First-principles data

formula & case & method & remark & stable charge across the gap of Si [e] \\
\hline
regular near-interface Si-Si bond in SiO$_{2}$/Si(001) after S addition (model 2) & 1.9 Å deep in Si, measured from interface 1 & HISS & one site in one model; shallow levels aren't counted; the passivant doesn't stay bonded at the defect; the defect moves or rebonds away from this site & 0.00 \\
a Si dangling bond (backed by two Si and one O) with B in place of the Si near the interface of La-doped HfO2/SiO2 on Si(001) & 0.4 Å into the Si from interface 4, the lower (001) face of Si against SiO2 & r²SCAN & one site in one model; shallow levels aren't counted & 0.00 \\
Si4O5N2 on Si(001) & Si dangling bond (backed by three Si, a model of the Pb1 centre) with added NH2 near the interface, 1.1 Å into the Si from interface 2 & HSE06 & one site in one model; shallow levels aren't counted; a lower structure may be missing & 0.00 \\
dangling bond on twofold Si-coordinated N with H added near the Si$_{3}$N$_{4}$/Si(001) interface & depth in a-Si$_{3}$N$_{4}$ = 4.4 Å, relative to interface 1 & HSE06 & one site in one model; shallow levels aren't counted; a lower structure may be missing & 0.00 \\